B-doped diamond (C) grown at 1700 °C with a dopant concentration of 10^20 cm⁻³ by VASP (PBEsol) => log10 of the holes per cm³ 19.42, log10 of the solubility per cm³ 20.32, supersaturation -0.314 eV
Si with 10% Ge, doped with 10^15.2 cm⁻³ Ga, grown at 425 °C by VASP (PBEsol) => log10 of the holes per cm³ 16.50, acceptor level 0.0334 eV
GaAs, doped with 10^20.2 cm⁻³ Zn, grown at 700 °C with anion share 0.8 and 10^−2 bar of hydrogen, annealed at 500 °C by VASP (PBEsol) => log10 of the holes per cm³ 20.20, acceptor level 0.0212 eV, log10 of the compensating charge per cm³ 15.82, supersaturation -0.284 eV
germanium with gallium and phosphorus concentrations of 10^19.9 and 10^16 cm⁻³ respectively, grown at 900 °C under a hydrogen partial pressure of 10^−4 bar and post-annealed at 600 °C by VASP (PBEsol with hybrid band edges) => log10 of the holes per cm³ 19.90, acceptor level 0.00817 eV, log10 of the compensating charge per cm³ 15.82, supersaturation -0.519 eV
ZnSe grown in a hydrogen ambient (10^0 bar, 1000 °C, anion share 0) with N at a doping level of 10^17.25 cm⁻³ by our DFT code (r2SCAN) => log10 of the holes per cm³ 17.12, log10 of the solubility per cm³ 19.39, supersaturation -0.829 eV
4H-SiC, doped with 10^18.3 cm⁻³ Al, grown at 1350 °C with anion share 1 and 10^−1 bar of hydrogen by our DFT code (r2SCAN) (remark: hydrogen from H2 or its compound with the anion, whichever gives it the lower chemical potential) => log10 of the holes per cm³ 17.67, supersaturation -0.840 eV
CuBr–CuI alloy (10% CuI) doped with Li to 10^16.5 cm⁻³ and grown at 240 °C at anion share 1 by VASP (PBEsol with hybrid band edges) => log10 of the holes per cm³ 16.40, acceptor level 0.229 eV, log10 of the compensating charge per cm³ 18.98, supersaturation -0.552 eV
CdTe doped to 10^18.35 cm⁻³ with arsenic and grown at 950 °C with the anion chemical potential a fraction 0.42 of the way from the anion-poor to the anion-rich limit by HSE (33% exact exchange) defect energies in mass action => log10 of the holes per cm³ 17.95, log10 of the compensating charge per cm³ 16.59, supersaturation -0.258 eV
CuI doped to 10^17.9 cm⁻³ with lithium and grown at 150 °C with the anion chemical potential a fraction 0.75 of the way from the anion-poor to the anion-rich limit by VASP (PBEsol with hybrid band edges) => log10 of the holes per cm³ 18.41, acceptor level 0.150 eV, log10 of the compensating charge per cm³ 15.58
ZnTe, doped with 10^17.62 cm⁻³ P, grown at 1000 °C with anion share 0.31 and 10^0 bar of hydrogen by VASP (PBEsol) => log10 of the holes per cm³ 18.63, acceptor level 0.0447 eV, log10 of the solubility per cm³ 20.28, supersaturation -1.07 eV
SnS doped to 10^19.2 cm⁻³ with thallium and grown at 450 °C with the anion chemical potential a fraction 0.5 of the way from the anion-poor to the anion-rich limit by VASP (PBEsol with hybrid band edges) => log10 of the holes per cm³ 19.20, log10 of the compensating charge per cm³ 14.56
WS2 doped to 10^20.5 cm⁻³ with niobium and grown at 1100 °C with the anion chemical potential a fraction 0.88 of the way from the anion-poor to the anion-rich limit by HSE06 defect energies with mass action => log10 of the holes per cm³ 20.50, log10 of the solubility per cm³ 20.70, supersaturation -0.146 eV
GaAs doped to 10^19.55 cm⁻³ with zinc and grown at 1000 °C with the anion chemical potential a fraction 0.6 of the way from the anion-poor to the anion-rich limit by HSE (33% exact exchange) defect energies in mass action => log10 of the holes per cm³ 19.55, log10 of the solubility per cm³ 20.30, supersaturation -0.405 eV
ZnTe doped to 10^17.9 cm⁻³ with arsenic and grown at 700 °C with the anion chemical potential a fraction 0.1 of the way from the anion-poor to the anion-rich limit by VASP (PBEsol with hybrid band edges) => log10 of the holes per cm³ 17.76, acceptor level 0.0495 eV, log10 of the compensating charge per cm³ 15.62, supersaturation -0.429 eV
Si, doped with 10^20.45 cm⁻³ Ga, grown at 1200 °C by our DFT code (r2SCAN) => log10 of the holes per cm³ 20.45, acceptor level 0.0398 eV
CuGaSe2, doped with 10^19.6 cm⁻³ P, grown at 950 °C with anion share 1 and copper share 1 by VASP (PBEsol with hybrid band edges) => log10 of the holes per cm³ 18.26, log10 of the compensating charge per cm³ 20.56, supersaturation -0.121 eV